Simulation summary

AK13 run on monoclinic ScYAl2N4 in P2/m, #10 finished: hole mass (harmonic mean over directions) = 0.525 m_e
PBEsol run on orthorhombic Cu2SiS3 in Cmc2_1, #36, -3% (001) biaxial strain finished: volume = 16 Å³/atom
r2SCAN run on cubic AuLi2Zn in F-43m, #216 finished: electron-phonon coupling constant λ = 0.485, electrons' mean free path at 300 K = 9.903 nm
r2SCAN run on B2 RhAl in Pm-3m, #221, -1% (111) biaxial strain finished: lattice constant a = 2.965 Å, density = 8.273 g/cm³, mean distance to the nearest neighbour = 2.558 Å, shortest distance from Al to its first shell of neighbours = 2.558 Å, longest distance from Al to its first shell of neighbours = 2.598 Å, strain normal to the (111) plane = 0.739 % [measured: unstrained RhAl (B2, Pm-3m): a = 2.981 Å; unstrained RhAl (Pm-3m): density 8.1 g/cm³ (X-ray)]
PET-MAD-S 1.6 (machine-learned potential) run on rhombohedral Rb5CuSbAs in R3m, #160 finished: elastic constant C44 = 5.66 GPa, Poisson's ratio (Hill average) = 0.300
PBEsol run on CsTaN2 in I-42d finished: lowest optical phonon at the zone centre (negative if imaginary) = 18.63 cm⁻¹
DD-r2SCANH run on cubic Ca2SiGeO6 in Fm-3m, #225, fixed Sr2SiGeO6 cell finished: theoretical band gap = 4.5 eV
HSE06 run on monoclinic Au2MgSiSe2Te2 in C2, #5, fixed Au2CdSiSe2Te2 cell finished: theoretical smallest direct gap = 1.563 eV
WC run on tetragonal HfSeH2 in I4mm, #107 finished: theoretical smallest direct gap = 1.538 eV
r2SCAN+SOC run on hexagonal YCuSn in P6_3mc, #186 finished: formation energy = -0.7 eV/atom
r2SCAN run on Al2NP in Pmc21, at 4 GPa finished: longest distance from Al to its first shell of neighbours = 1.959 Å, change in volume = -2.785 %
HSE06 run on rhombohedral CaMgSe2 in R3m, #160 finished: theoretical band gap = 3.1 eV
optB88-vdW run on cubic Ra2LaAsO6 in Fm-3m, #225 finished: formation energy = -2.8 eV/atom
PBEsol run on orthorhombic Mg2Pb4S5Se in Pmm2, #25 finished: lowest optical phonon at the zone centre (negative if imaginary) = -94.61 cm⁻¹
r2SCAN run on trigonal CaMg2Bi2 in P-3m1, #164, 1 GPa (remark: without LO-TO splitting) finished: highest zone-center phonon = 246 cm-1
LDA run on Mg2SeS in Pmc21 finished: volume = 24 Å³/atom